First-principles data

amorphous indium gallium oxide with an atomic In:Ga ratio of 3:1, O atom (bonded to 3 In at 2.07 to 2.17 Å), defect-free, melt-quenched sample 4; r2SCAN with semicore states (remark: such values missed their lab check; a learned potential made the glass); C_Q(¹⁷O): 4.99 MHz
amorphous In-Ga-Zn oxide (In:Ga:Zn = 10:1:1), O atom (bonded to 3 In; 2.92 Å from the defect) at an O vacancy (charge +2; the missing O was bonded to 4 In; nearest metals In at 2.1 Å, In at 2.4 Å, In at 2.6 Å, In at 2.6 Å and Zn at 3.4 Å); HSE06 on r2SCAN geometries (remark: such values missed their lab check; a learned potential made the glass); C_Q(¹⁷O): 4.54 MHz
amorphous InGaZnO4, O atom (bonded to 1 In, 1 Ga and 1 Zn; 3.60 Å from the defect) at interstitial H (charge -1; as a hydroxyl; nearest metals Zn at 2.3 Å, Ga at 2.5 Å, Zn at 2.8 Å, Ga at 2.9 Å and Ga at 3.2 Å); LAK on r2SCAN geometries (remark: such values missed their lab check; a learned potential made the glass; it may ionize in a larger cell; metals trap two of the electrons, and in HSE06 such forms are almost never as stable as charge +1; includes a lasting rearrangement of the glass); C_Q(¹⁷O): -3.18 MHz
amorphous indium zinc oxide with an atomic In:Zn ratio of 2:1, O atom (bonded to 4 In; 3.54 Å from the defect) at an O vacancy (charge 0; the missing O was bonded to 3 In; nearest metals In at 1.6 Å, In at 2.0 Å, In at 2.3 Å, In at 3.6 Å and In at 3.6 Å); LAK on r2SCAN geometries (remark: such values missed their lab check; a learned potential made the glass; it may ionize in a larger cell); C_Q(¹⁷O): -1.89 MHz
amorphous InGaZnO_x (In/Ga/Zn molar ratio 4/1/1), O atom (bonded to 1 In, 1 Ga and 2 Zn at 1.93 to 2.13 Å), defect-free, melt-quenched sample 4; LAK on r2SCAN geometries (remark: such values missed their lab check; a learned potential made the glass); C_Q(¹⁷O): 2.28 MHz
amorphous gallium zinc oxide with an atomic Ga:Zn ratio of 2:1, O atom (bonded to 2 Ga and 2 Zn; 3.89 Å from the defect) at an O vacancy (charge +2; the missing O was bonded to 2 Ga and 2 Zn; nearest metals Ga at 1.8 Å, Zn at 2.3 Å, Zn at 2.6 Å, Ga at 2.6 Å and Zn at 3.0 Å); LAK on r2SCAN geometries (remark: such values missed their lab check; a learned potential made the glass; includes a lasting rearrangement of the glass; the sign means little, as η is near 1); C_Q(¹⁷O): -2.40 MHz
amorphous indium zinc oxide with an atomic In:Zn ratio of 1:2, O atom (bonded to 1 In and 3 Zn; 3.44 Å from the defect) at an O vacancy (charge +2; the missing O was bonded to 4 In; nearest metals In at 2.1 Å, In at 2.2 Å, In at 2.4 Å, In at 2.8 Å and Zn at 3.0 Å); r2SCAN (remark: such values missed their lab check; a learned potential made the glass; includes a lasting rearrangement of the glass); C_Q(¹⁷O): 3.38 MHz; EFG asymmetry parameter η: 0.42
amorphous InGaZnO_x (In/Ga/Zn molar ratio 1/2/1), O atom (bonded to 1 In and 2 Ga; 3.08 Å from the defect) at an O vacancy holding one H (charge +1; as H on metal; the missing O was bonded to 1 In, 2 Ga and 1 Zn; nearest metals Zn at 1.9 Å, In at 2.0 Å, Ga at 2.4 Å, Ga at 2.9 Å and Ga at 3.2 Å); HSE06 on r2SCAN geometries (remark: such values missed their lab check; a learned potential made the glass; includes a lasting rearrangement of the glass); C_Q(¹⁷O): 5.92 MHz
amorphous Ga-Zn oxide (Ga:Zn = 5:1), O atom (of a hydroxyl; neighbours Zn at 1.98 Å (which has 5 O), Ga at 2.11 Å (5 O), Ga at 2.18 Å (5 O); H at 0.969 Å; 0.97 Å from the defect) at interstitial H (charge +1; as a hydroxyl; nearest metals Ga at 2.4 Å, Zn at 2.4 Å, Ga at 2.6 Å, Ga at 3.1 Å and Ga at 3.2 Å); r2SCAN (remark: such values missed their lab check; a learned potential made the glass); C_Q(¹⁷O): -6.07 MHz; EFG asymmetry parameter η: 0.48
amorphous InGaZnO_x (In/Ga/Zn molar ratio 2/1/1), O atom (neighbours In at 2.05 Å (which has 5 O), In at 2.09 Å (6 O), In at 2.29 Å (4 O); 2.26 Å from the defect) at an O vacancy holding one H (charge -1; as H on metal; the missing O was bonded to 3 In and 1 Zn; nearest metals Ga at 1.6 Å, In at 1.7 Å, In at 2.4 Å, Zn at 3.0 Å and In at 3.6 Å); HSE06 on r2SCAN geometries (remark: such values missed their lab check; a learned potential made the glass; metals trap two of the electrons, and in HSE06 such forms are almost never as stable as charge +1); C_Q(¹⁷O): 5.92 MHz; EFG asymmetry parameter η: 0.62
amorphous InGaZnO_x (In/Ga/Zn molar ratio 2/1/2), O atom (bonded to 2 Ga and 1 Zn; 2.59 Å from the defect) at interstitial H (charge -1; as H on metal; nearest metals Zn at 1.6 Å, In at 2.1 Å, Zn at 2.5 Å, Ga at 2.5 Å and Zn at 3.2 Å); HSE06 on r2SCAN geometries (remark: such values missed their lab check; a learned potential made the glass; usually not the lowest form at this charge; includes a lasting rearrangement of the glass); C_Q(¹⁷O): 5.92 MHz
amorphous InGaZnO_x (In/Ga/Zn molar ratio 1/1/2), O atom (bonded to 2 In, 1 Ga and 1 Zn at 1.85 to 2.31 Å), defect-free, melt-quenched sample 1; LAK on r2SCAN geometries (remark: such values missed their lab check; a learned potential made the glass); C_Q(¹⁷O): -2.61 MHz
amorphous Ga-Zn oxide (Ga:Zn = 1:1), O atom (bonded to 1 Ga and 2 Zn; 3.43 Å from the defect) at an O vacancy (charge +2; the missing O was bonded to 2 Ga and 2 Zn; nearest metals Ga at 1.8 Å, Ga at 2.4 Å, Zn at 2.5 Å, Zn at 2.8 Å and Zn at 2.8 Å); r2SCAN (remark: such values missed their lab check; a learned potential made the glass; includes a lasting rearrangement of the glass); C_Q(¹⁷O): -4.52 MHz; EFG asymmetry parameter η: 0.70
amorphous InGaZnO_x (In/Ga/Zn molar ratio 1/1/4), O atom (bonded to 1 Ga and 3 Zn at 1.90 to 2.13 Å), defect-free, melt-quenched sample 1; r2SCAN (remark: such values missed their lab check; a learned potential made the glass); C_Q(¹⁷O): -2.22 MHz; EFG asymmetry parameter η: 0.66
amorphous InGaZnO_x (In/Ga/Zn molar ratio 2/1/3), O atom (bonded to 2 In and 2 Zn at 2.01 to 2.23 Å) (the higher in coupling of 2 such), defect-free, melt-quenched sample 2; r2SCAN (remark: such values missed their lab check; a learned potential made the glass); C_Q(¹⁷O): 3.42 MHz; EFG asymmetry parameter η: 0.30
amorphous InGaZnO_x (In/Ga/Zn molar ratio 3/1/2), O atom (bonded to 1 In, 1 Ga and 2 Zn; 2.41 Å from the defect) at interstitial H (charge -1; as H on metal; nearest metals Ga at 1.7 Å, In at 1.9 Å, Zn at 2.2 Å, Ga at 3.0 Å and In at 3.4 Å); HSE06 on r2SCAN geometries (remark: such values missed their lab check; a learned potential made the glass; the structure isn't a minimum in HSE06; usually not the lowest form at this charge; the sign means little, as η is near 1); C_Q(¹⁷O): -2.45 MHz
amorphous In-Zn oxide (In:Zn = 1:3), O atom (bonded to 1 In and 4 Zn; 3.39 Å from the defect) at interstitial H (charge +1; as a hydroxyl; nearest metals Zn at 2.5 Å, Zn at 2.5 Å, Zn at 2.5 Å, Zn at 2.6 Å and Zn at 2.7 Å); LAK on r2SCAN geometries (remark: such values missed their lab check; a learned potential made the glass); C_Q(¹⁷O): 2.75 MHz
amorphous InGaZnO_x (In/Ga/Zn molar ratio 1/3/6), O atom (bonded to 2 In and 2 Zn at 1.85 to 2.25 Å), defect-free, melt-quenched sample 2; LAK on r2SCAN geometries (remark: such values missed their lab check; a learned potential made the glass); C_Q(¹⁷O): 1.64 MHz
amorphous InGaZnO_x (In/Ga/Zn molar ratio 2/3/1), O atom (bonded to 1 In, 2 Ga and 1 Zn at 1.85 to 2.30 Å), defect-free, melt-quenched sample 2; HSE06 on r2SCAN geometries (remark: such values missed their lab check; a learned potential made the glass); C_Q(¹⁷O): -2.53 MHz
amorphous InGaZnO_x (In/Ga/Zn molar ratio 3/1/1), O atom (bonded to 3 In and 1 Zn; 2.81 Å from the defect) at an O vacancy holding two H (charge 0; as two H on metals; the missing O was bonded to 2 In and 2 Zn; nearest metals Zn at 1.9 Å, In at 2.2 Å, Zn at 2.5 Å, In at 2.5 Å and Zn at 3.0 Å); LAK on r2SCAN geometries (remark: such values missed their lab check; a learned potential made the glass); C_Q(¹⁷O): 2.92 MHz
amorphous gallium zinc oxide with an atomic Ga:Zn ratio of 1:2, O atom (neighbours Ga at 1.95 Å (which has 4 O), Ga at 1.95 Å (4 O), Ga at 1.97 Å (3 O), Zn at 2.20 Å (4 O); 2.59 Å from the defect) at an O vacancy (charge 0; the missing O was bonded to 2 Ga and 2 Zn; nearest metals Ga at 1.6 Å, Ga at 1.7 Å, Zn at 2.6 Å, Zn at 2.8 Å and Zn at 3.3 Å); r2SCAN (remark: such values missed their lab check; a learned potential made the glass; includes a lasting rearrangement of the glass); C_Q(¹⁷O): 2.65 MHz; EFG asymmetry parameter η: 0.23
amorphous InGaZnO_x (In/Ga/Zn molar ratio 4/2/3), O atom (neighbours Ga at 1.81 Å (which has 4 O), Zn at 2.03 Å (4 O), In at 2.04 Å (6 O); 2.33 Å from the defect) at interstitial H (charge -1; as H on metal; nearest metals Zn at 1.6 Å, Zn at 2.0 Å, Ga at 2.5 Å, In at 3.2 Å and In at 3.2 Å); r2SCAN (remark: such values missed their lab check; a learned potential made the glass; usually not the lowest form at this charge); C_Q(¹⁷O): -3.59 MHz; EFG asymmetry parameter η: 0.81
non-crystalline In2O3, O atom (bonded to 4 In at 2.10 to 2.29 Å), defect-free, melt-quenched sample 4; r2SCAN with semicore states (remark: such values missed their lab check; a learned potential made the glass); C_Q(¹⁷O): 2.31 MHz
amorphous indium zinc oxide with an atomic In:Zn ratio of 1:5, O atom (bonded to 4 Zn at 1.91 to 1.95 Å), defect-free, melt-quenched sample 1; LAK on r2SCAN geometries (remark: such values missed their lab check; a learned potential made the glass); C_Q(¹⁷O): 0.73 MHz
amorphous indium gallium oxide with an atomic In:Ga ratio of 2:1, O atom (bonded to 4 In; 2.87 Å from the defect) at an O vacancy (charge +2; the missing O was bonded to 2 In and 1 Ga; nearest metals Ga at 1.8 Å, In at 2.5 Å, In at 2.6 Å, In at 2.9 Å and In at 3.4 Å); HSE06 on r2SCAN geometries (remark: such values missed their lab check; a learned potential made the glass; includes a lasting rearrangement of the glass); C_Q(¹⁷O): 3.37 MHz